DFT results

crystal; space group; method; energy of formation [eV per atom]
monoclinic Ti3ON; C2/m, no. 12; DFT-r2SCAN; -1.94